formula & case & theory & maximum attractive force on the departing O atom [eV/Å] & outward normal displacement of O at peak force [Å] & θ_exit (from the surface normal, as the O comes clear) [degrees] & surface-parallel component of the O kinetic energy at escape [eV] & slab kinetic energy as the O atom clears the surface [eV] & greatest atomic displacement in the substrate at the instant the recoiling O escapes [Å] \\
\hline
pristine TiN(100) after an uptake of 5.6 O atoms nm⁻² & recoil ejection of O from the surface, outward normal impulse on an outermost oxygen atom bound to the surface via 2 titanium neighbors, recoil energy 9.942 eV, one trajectory in a 0.71 nm² simulation cell at 0 K & r²SCAN molecular dynamics & 6.41 & 0.80 & 0 & 0.00 & 0.34 & 0.25 \\
(101)-oriented α-cristobalite SiO2 with surface fluorine at an areal density of 4.9 × 10¹⁴ cm⁻² & recoil ejection of O from the surface, kick 50° from the outward normal at a random open azimuth to the O atom, which has 2 O-Si bonds to the surface and lies 1.42 Å below the highest atom, 1.63 nm² cell at 0 K, one trajectory after a recoil of 14.05 eV & r²SCAN molecular dynamics & 6.34 & 0.85 & 43 & 0.26 & 3.08 & 0.91 \\